crystal; space group; case; method; remark; theoretical strength as a fraction of the shear modulus (τth/μ)
AlAs; F-43m; in shear on (110) along [001], other stresses relaxed; DFT (r2SCAN); this method missed its lab check; 0.274